Calculated properties

[r2SCAN meta-GGA] rhombohedral Sr₂Pt₃Cu (R-3m, #166): reflectance at 450 nm = 51 %, reflectance at 550 nm = 57 %, reflectance at 633 nm = 56 %, reflectance at 650 nm = 56 %
[r2SCAN+U] Cu3MnO6 (Cmmm): reflectance at 450 nm = 40 %, reflectance at 550 nm = 38 %, reflectance at 633 nm = 37 %, reflectance at 650 nm = 37 %
[r2SCAN meta-GGA] hexagonal Zr₃NiIrAuZn₃ (P-6, #174): reflectance at 450 nm = 56 %, reflectance at 550 nm = 58 %, reflectance at 633 nm = 56 %, reflectance at 650 nm = 55 %
[r2SCAN meta-GGA] tetragonal La₂Cu₃InGa₄ (P-4m2, #115): reflectance at 450 nm = 51 %, reflectance at 550 nm = 51 %, reflectance at 633 nm = 55 %, reflectance at 650 nm = 55 %